DFT results

| Crystal | System | Functional | Remark | Result |
|---|---|---|---|---|
| Hf-substituted perovskite SrZrO3 (4 Hf on Zr sites per 8 formula units) | one stress-free SQS supercell, P-1 symmetry, a_pc ≤ b_pc ≤ c_pc | PBEsol on r2SCAN+rVV10 geometries | not checked against measurements | average Born effective charge of Sr along the a axis 2.46 e; average Born dynamical charge of Sr along b 2.52 e; site-averaged BEC of Sr along c 2.52 e; average Born effective charge of Zr along the a axis 5.88 e; average Born dynamical charge of Zr along b 5.87 e; site-averaged BEC of Zr along c 5.87 e |
| Ruddlesden-Popper Sr5Ti4O13 with 1 Ba for Sr in 2 formula units | stress-free, space group Amm2, the ideal Ruddlesden-Popper cell's axes a ≤ b | PBEsol on r2SCAN+rVV10 geometries | not checked against measurements; its symmetry isn't settled | average Born effective charge of Sr along the a axis 2.48 e; average Born dynamical charge of Sr along b 2.48 e; site-averaged BEC of Sr along c 2.69 e; average Born effective charge of Ba along the a axis 2.78 e; average Born dynamical charge of Ba along b 2.78 e; site-averaged BEC of Ba along c 2.47 e |